Calculated properties

formula  system  functional  remark  charge state with the lowest formation energy at every Fermi level in the GaN gap [e]
an N vacancy near the interface of Si3N4 on GaN(1-100)  4.1 Å into the amorphous Si3N4 from interface 2, at a site bonded to 3 Si  HISS  one site in one model; shallow levels aren't counted  1